We ran rev-vdW-DF2 on the step TaI$_5$* + Si* → TaI$_4$* + SiI* on TaSi$_2$(10-12) with Si termination (remark: this method missed its lab check; a lower path, on which other bonds change too, may exist; the barrier may be far too high, as the path may not begin at the reactant's lowest pose) and found that its activation barrier from the separately adsorbed reactants is 0.95 eV. We ran HSE06 ΔSCF on r2SCAN+rVV10 geometries on a B atom (in B2H6; bonded to 4 H) of reacted B2H6 (rearranged) on unpassivated germanium (100) in the p(2×2) tilted-dimer structure (adsorbed at a surface density of 0.78 × 10¹⁴ per cm²) (remark: its lab check passed, but had no case like this; other products may be lower) and found that its core-level B 1s binding energy (from the vacuum level of the adsorbate-free surface, calibrated to one measured line) is 193.55 eV. We ran r2SCAN + T-matrix and Boltzmann transport on phosphorus incorporated on the germanium sublattice in zinc-blende GeSi (ordered host, 1×10²⁰ defects per cm³ in charge state +1, excluding free-carrier scattering) (remark: this method missed its lab check on dopants that give free carriers; the real, disordered material conducts heat much less well) and found that its mean phonon-defect scattering rate from the force-constant change alone (0.5 THz) is 0.00032 ns⁻¹, its mean phonon-defect scattering rate from the force-constant change alone (1 THz) is 0.0049 ns⁻¹, its mean phonon-defect scattering rate from the force-constant change alone (1.5 THz) is 0.027 ns⁻¹, its mean phonon-defect scattering rate from the force-constant change alone (2 THz) is 0.13 ns⁻¹, its mean phonon-defect scattering rate from the force-constant change alone (3 THz) is 5.5 ns⁻¹ and its mean phonon-defect scattering rate from the force-constant change alone (4 THz) is 10 ns⁻¹. We ran HSE06-D3(BJ)//r2SCAN+rVV10 on the reaction [C5H7O2]* + Hf(NEtMe)4 → NEtMe* + [C5H7O2]Hf(NEtMe)3 (Hf(NEtMe)4 = tetrakis(ethylmethylamido)hafnium) at a full inhibitor layer of acetylacetone (enol) (bound by Hacac + NH2* → C5H7O2* + NH3; 3.4 per nm²), less one molecule per cell, on NH$_2$/NH-terminated amorphous Si$_3$N$_4$ (4.3 NH$_2$/nm², 4.3 NH/nm²) (1.16 nm² periodic slab model) (remark: not checked against measurements; crowded by its periodic images; from a constrained structure, not a true saddle; its edge-sharing tetrahedra may be unusually reactive; one patch of a glass that a learned potential made; the slab has a lower form) and found that its activation barrier (from the adsorbed state) is 4.22 eV. When magnesium incorporated on the niobium sublattice in ferroelectric LiNbO$_3$ (space group R3c) is calculated with HSE06 (remark: the host's gap is unsure), the transition level above valence band (+2/+1) is 1.18 eV, the transition level below conduction band (+2/+1) is 4.05 eV, the transition level above valence band (+1/-3) is 1.88 eV and the transition level below conduction band (+1/-3) is 3.35 eV. When the gas-phase EI fragmentation CoCl(CO)$_2$ + e⁻ → [Co(CO)$_2$]⁺ + Cl + 2e⁻ is calculated with CCSD(T)//ωB97X-D3(BJ) (remark: not checked against measurements), the thermochemical threshold energy at 0 K is 10.81 eV. We ran r2SCAN+rVV10 on an unsupported 6-cation-layer slab model of the rutile (P42/mnm) SnO$_2$ (100) surface (2×1 cell, with 1 × (O replaced by 2 F) on each face per 30 Å² cell) (remark: not checked against measurements) and found that its change from the bulk in the spacing between cation layers 1 and 2 (counted from the surface, mean of both faces) is 0.3 %, its change from the bulk in the spacing between cation layers 2 and 3 (counted from the surface, mean of both faces) is 0.2 % and its change from the bulk in the spacing between cation layers 3 and 4 (counted from the surface, mean of both faces) is 0.2 %. When bromine incorporated on the silicon sublattice in FeSi-type RuSi (space group P2$_1$3) (each chemical potential set to the energy per atom of the pure element) is calculated with HSE06 (remark: an unsure finite-size correction; not checked against measurements), the formation energy with Fermi level in mid gap is 5.73 eV, the most stable charge with Fermi level in mid gap is 1 e, the formation energy with Fermi level at valence band top (charge +1) is 5.35 eV and the formation energy with Fermi level at valence band top (charge 0) is 5.79 eV. We ran HSE06 on r2SCAN geometries on a Zn atom (bonded to 4 O and 1 H; to 4 O without the defect; 1.71 Å from the defect) at interstitial H (charge -1; as H on metal; nearest metals Zn at 1.7 Å, Zn at 1.7 Å, Zn at 2.6 Å, Zn at 2.6 Å and Zn at 2.7 Å) in amorphous In-Zn oxide (In:Zn = 1:3) (remark: such values missed their lab check; a learned potential made the glass; usually not the lowest form at this charge) and found that its quadrupole coupling C_Q of ⁶⁷Zn is -21.9 MHz. We ran harmonic transition-state theory on r2SCAN+rVV10//rev-vdW-DF2 on the reaction CH2C(O)O* → CHC(O)O* + H* on Ir(111) (remark: the same calculation in rev-vdW-DF2 missed its lab check on barriers) and found that its log10 of the forward rate constant in s⁻¹ (200 °C) is 6.6, its log10 of the forward rate constant in s⁻¹ (300 °C) is 7.9, its log10 of the forward rate constant in s⁻¹ (400 °C) is 8.8 and its log10 of the backward rate constant in s⁻¹ (300 °C, per site at unit coverages) is 8.2. We ran r2SCAN + Boltzmann transport with electron-phonon scattering on TaPd$_2$ (space group Immm) (lattice constants ordered as a < b < c) (remark: this method missed its lab check on Hall coefficients for a constant mean free path; so anisotropic that a polycrystal's value can lie far from the mean) and found that its ordinary weak-field Hall coefficient at 295 K (negative if electron-like) (field along a) is 1.84 ×10⁻¹⁰ m³/C, its ordinary weak-field Hall coefficient at 295 K (negative if electron-like) (field along b) is 0.427 ×10⁻¹⁰ m³/C, its ordinary weak-field Hall coefficient at 295 K (negative if electron-like) (field along c) is 1.50 ×10⁻¹⁰ m³/C, its ordinary weak-field Hall coefficient at 295 K (negative if electron-like) (averaged over directions) is 1.26 ×10⁻¹⁰ m³/C and its phonon-limited Hall mobility at 295 K (from the means over directions) is 8.0 cm²/(V s). When the reaction Si-H* + GaEt3 → Si-GaEt2* + C2H6 (ligand exchange on a hydrogen-ended surface) on H-terminated Si(100)-(2×1) with one H per dimer atom (computational cell spanning 1.18 nm^2) is calculated with RPBE//r2SCAN+rVV10 (remark: not checked against measurements), the adsorption energy before reaction (negative if bound) is 0.48 eV, the reaction energy (from the separated reactants to the separated products) is -0.63 eV, the reaction energy (from the separated reactants to the adsorbed products, before desorption) is -0.15 eV and the desorption energy of the gaseous product is -0.48 eV. We ran optB86b-vdW on a 4-layer MoS$_2$ film with an AbA/BcB/AbA/BaB stacking sequence (atomic planes listed from the bottom, A/B/C for anions and a/b/c for cations) (remark: not checked against measurements) and found that its valence band maximum relative to the vacuum above is -5.496 eV and its conduction band minimum relative to the vacuum above is -4.487 eV. We ran r²SCAN on NiAl (CsCl prototype), Σ3 (112)[1-10] symmetric tilt grain boundary, Zr on Ni site (one segregated atom for every 0.80 nm² of boundary) (remark: not checked against measurements) and found that its segregation energy from a substitutional site in bulk NiAl (negative if bound) (most stable site) is -0.97 eV. We ran r2SCAN ΔSCF on r2SCAN+rVV10 geometries on a C atom (in C8H18MoN2; bonded to N and 3 C; one of 2 alike) of the adsorbed product of the step O-Mo(NtBu)2(NMe2)* + H → O-Mo(NtBu)2* + HNMe2 (earlier: Mo(NtBu)2(NMe2)2 binds at O-H and loses NMe2 as HNMe2) on α-cristobalite SiO$_2$(101) with 4.9 Q³ silanols/nm² (adsorbed at a surface density of 0.61 × 10¹⁴ per cm²) (remark: its lab check passed, but had no case like this; the product may have lower forms) and found that its core-level C 1s binding energy (from the vacuum level of the adsorbate-free surface, calibrated to one measured line) is 291.13 eV. When the gas-phase ligand exchange Si(CH3)3(N(CH3)2) + Zn(C2H5)2 → Si(CH2CH3)(CH3)3 + Zn(N(CH3)2)(C2H5) is calculated with ωB97X-D3(BJ), the activation entropy at 298 K and 1 bar (from separated reactants, singlet path) is -230.6 J/(mol K) and the zero-point contribution to the activation enthalpy (from separated reactants, singlet path) is 9.4 kJ/mol. When an O atom (bonded to 3 Ga; 2.53 Å from the defect) at interstitial H (charge -1; as a hydroxyl; nearest metals Zn at 2.3 Å, Ga at 2.4 Å, Ga at 2.4 Å, In at 2.8 Å and In at 3.2 Å) in amorphous In-Ga-Zn-O (In:Ga:Zn = 1:3:2) is calculated with HSE06 on r2SCAN geometries (remark: such values missed their lab check; a learned potential made the glass; metals trap two of the electrons, and in HSE06 such forms are almost never as stable as charge +1; includes a lasting rearrangement of the glass), the quadrupole coupling C_Q of ¹⁷O is 4.18 MHz. When the gas-phase dissociation SbO2Cl⁻ → SbOCl⁻ + O is calculated with ωB97M-V//ωB97X-D3(BJ) (remark: not checked against measurements; unsure, as CCSD(T) disagrees), the dissociation energy at 0 K is 3.58 eV. When monoclinic (P21/c) Hf0.5Zr0.5O2 with Ti on 6.25% of the cation sites (clamped to the polar phase's (111) plane at +3% biaxial strain, in its own lowest orientation, one quasi-random Hf15Zr15Ti2O64 cell) is calculated with PBEsol (remark: not checked against measurements), the shortest edge of the pseudocubic cell is 4.950 Å, the middle edge of the pseudocubic cell is 5.125 Å and the longest edge of the pseudocubic cell is 5.318 Å. When the vapor-phase conversion of RhH(CO)$_3$ into RhH$_2$I(CO)$_3$ via HI oxidative addition is calculated with r2SCAN-D4//ωB97X-D3(BJ) (remark: the same calculation in ωB97M-V missed its lab check on transition metals' reaction enthalpies; the path may end in a higher isomer of the product), the reaction enthalpy at 298 K is -86.4 kJ/mol. We ran B2GP-PLYP-D3(BJ)//ωB97X-D3(BJ) on the electron-induced heterolysis GeH(OH) → GeH⁺ + OH⁻ in the gas phase (remark: not checked against measurements) and found that its thermochemical threshold energy at 0 K is 10.27 eV. When a surface Ti atom (bonded to 5 N, and to N of the adsorbate; 0.1 Å below the adsorbate-free surface's top heavy atom) beside intact adsorbed 1,2,4-triazole on bare (100) face of TiN (adsorbed at a surface density of 0.86 × 10¹⁴ per cm²) is calculated with r2SCAN ΔSCF on r2SCAN+rVV10 geometries (remark: its lab check passed, but had no case like this), the core-level Ti 2p3/2 binding-energy shift (relative to the substrate's own line) is 0.12 eV, the initial-state part of the Ti 2p3/2 shift (relative to the substrate's own line) is 0.19 eV and the final-state (screening) part of the Ti 2p3/2 shift (relative to the substrate's own line) is -0.07 eV. We ran PBEsol on HSE06 geometries on a vacancy of O next to a vacancy of O in monoclinic HfO2 (space group P21/c) (charge -3, spin 1/2, on the O site with 4 Hf at a mean 2.20 Å and the O site with 4 Hf at a mean 2.20 Å, about Ci symmetry, nucleus: Hf with 5 O at 2.09 to 2.38 Å, 3.17 Å from the atom with the most spin, mean of 2 alike) and found that its net spin on the atom (in its Voronoi cell) is 0.128 electrons. When an O vacancy holding one H in amorphous InGaZnO4 (cooled at 270 K/ps) (mean over 4 sites with 2 In + 1 Ga around the site, Fermi level at the conduction band minimum, against ½O2 and ½H2) is calculated with HSE06 (remark: a learned potential made the glass; not checked against measurements; some of its traps are shallow in r2SCAN, and may ionise in a larger cell), the formation energy (charge -1) is 3.83 eV. When O_i near the a-HfO$_2$/a-InGaZn$_4$O$_7$ interface (1.9 Å into the amorphous HfO2 from interface 1, bonded to 2 Hf + 1 O at charge +2, bonded to 4 Hf at charge -2, Fermi level at the VBM of amorphous InGaZn4O7, against O2 molecules) is calculated with HSE06 (remark: one site in one model; not converged with the cell's size; not checked against measurements), the formation energy (charge +2) is -1.17 eV. When the reaction Ru(cymene)(chd)* → Ru(chd)* + cymene* on Ru(0001) precovered with 0.6 cymene per nm² (1.59 nm² cell, chd: 1,3-cyclohexadiene, cymene: p-cymene) is calculated with harmonic transition-state theory on RPBE//rev-vdW-DF2 (remark: the barrier may be too high, as the path starts above the reactants' lowest state; may be too fast, as any rise to the separated fragments isn't counted; the reactant is unbound in this method, so this means little), the log10 of the forward rate constant in s⁻¹ (200 °C) is 4.6, the log10 of the forward rate constant in s⁻¹ (300 °C) is 6.1 and the log10 of the forward rate constant in s⁻¹ (400 °C) is 7.1. We ran r2SCAN+rVV10 on a NiAl(001)/BaTiO$_3$(001)/NiAl(001) capacitor (P4mm film, Ni-terminated electrodes) under short-circuit boundary conditions (17 cation planes with BaO outermost, NiAl (structure type CsCl) strained to the film's in-plane cell, sharp-interface monodomain model, planes indexed across the film from the tail to the head of P) (remark: not checked against measurements) and found that its density of states at the Fermi level in cation plane 1 is 0.052 per eV per cation, its density of states at the Fermi level in cation plane 2 is 0.039 per eV per cation, its density of states at the Fermi level in cation plane 3 is 0.00087 per eV per cation, its density of states at the Fermi level in cation plane 4 is 0.0027 per eV per cation, its density of states at the Fermi level in cation plane 5 is 2.8e-05 per eV per cation and its density of states at the Fermi level in cation plane 6 is 0.00021 per eV per cation. When monoclinic β-Ga$_2$O$_3$ (C2/m) with 8.33% of the Ga atoms replaced by Ce (3.2×10²¹ cm⁻³) (neutral dopant in a periodic supercell, site coordinated by 6 O, undoped r2SCAN lattice parameters, without SOC) is calculated with LAK on r2SCAN geometries (remark: not checked against measurements; dopant states pin the Fermi level, so the carrier count is an estimate), the Fermi level above the conduction band edge (undoped host with as many electrons in rigid bands) is 0.482 eV and the density of states at the Fermi level (undoped host with as many electrons in rigid bands) is 8.8e+20 per eV per cm³. When a surface Ru atom (bonded to 6 Al and 4 Ru, and to C and Al of the adsorbate; 0.2 Å above the adsorbate-free surface's top heavy atom) beside intact adsorbed AlMe2(OiPr) on bare RuAl(110) (coverage 1.00 per nm²) is calculated with r2SCAN+rVV10 (remark: at best metastable, as a reacted form is lower), the shortest bond length Ru-Al is 2.53 Å, the longest bond length Ru-Al is 2.71 Å, the shortest bond length Ru-Ru is 2.92 Å, the longest bond length Ru-Ru is 3.11 Å, the bond length Ru-C (to the adsorbate) is 2.29 Å and the bond length Ru-Al (to the adsorbate) is 2.49 Å. We ran LDA on a parallel bilayer of MoSe2 on WSe2 in AbA CaC stacking (sites lettered from the bottom, anions in capitals, strained to a common lattice, in an applied vertical field D/ε0, positive upward, atoms held fixed) (remark: not checked against measurements) and found that its out-of-plane electronic polarizability per area over ε0 (slope of the potential step against the field) is 11.24 Å. We ran ωB97M-V//ωB97X-D3(BJ) on the bimolecular gas-phase abstraction step SiH$_3$ + SiCl(CH$_3$)$_3$ → SiH$_3$Cl + Si(CH$_3$)$_3$ (remark: this method missed its lab check on activation energies) and found that its activation enthalpy at 298 K (from separated reactants, doublet path) is 93.0 kJ/mol. We ran ωB97X-D3(BJ) on gaseous RuH2(CO)3 (name: tricarbonyldihydridoruthenium) and found that its Hirshfeld charge on the Ru atom is 0.23 e, its least positive Hirshfeld charge on one H atom is -0.11 e, its most positive Hirshfeld charge on one H atom is -0.04 e, its least positive Hirshfeld charge on one carbonyl ligand is -0.05 e and its most positive Hirshfeld charge on one carbonyl ligand is -0.01 e.